Simulation summary

Task: estimate the r2SCAN result for the substitutional-interstitial Ti-B pair (Ti on the Ru site) in Ru in P6₃/mmc, #194 (supercell of 96 sites, pair distance 2.12 Å, 2 shared host neighbours, B with 5 neighbouring Ru) (remark: not checked against measurements).
Answer: E_b (positive if bound) 0.162 eV